First-principles data

monoclinic PuTiCl₆ (C2/m)
functional: r2SCAN+U+rVV10
EFG V_zz (Ti): 8.73 ×10²¹ V/m²
(V_xx − V_yy)/V_zz at the Ti site: 0.14
magnitude of e²qQ/h at the Ti site: 52.1 MHz
maximum titanium nuclear quadrupole resonance (NQR) frequency: 11.2 MHz

Rb2ZrAs2 (Ibam)
functional: r2SCAN+rVV10
effective mass of electrons along the crystallographic c axis: 1.3 mₑ
effective electron mass in the a direction: 1.9 mₑ
electron effective mass m_e* along the b direction: 2.5 mₑ

rhombohedral Sr₂YNi₉ (R3̄m)
functional: r2SCAN
ΔH_f: -0.1 eV atom⁻¹

Ni2CoMn3(PO4)6 (P1)
functional: r2SCAN+U
density of states effective mass for electrons: 4.3 mₑ
effective density of states in the conduction band at 300 K: 2.2e+20 cm⁻³
CB1–CB2 separation within the CBM spin channel: 0.03 eV
energy separation to the opposite-spin conduction band minimum: 0.35 eV
effective mass (holes): 3.1 mₑ
density of states effective mass of holes: 3.7 mₑ

trigonal CaPaWO₆ (P3̄1c)
functional: HSE06
theoretical bandgap: 1.2 eV

orthorhombic Zr₃PbO (Cmcm)
functional: r2SCAN
stiffness coefficient c44: 27.2 GPa
stiffness coefficient c55: 57.4 GPa
stiffness coefficient c66: 84.7 GPa

Rb3Tl3As2 (Cmcm)
functional: r2SCAN+rVV10
interband ε_2 at 3 eV: 11
interband ε_2 at 5 eV: 4.2

Ag2CdSnBr6 (R3)
functional: r2SCAN+rVV10
5p-projected electron count per Sn site in the occupied bands: 1.4
4p-projected electron count per Br site in the occupied bands: 5.5
barycentre of the filled part of the Br 4p band referenced to the valence band edge E_v: -2.68 eV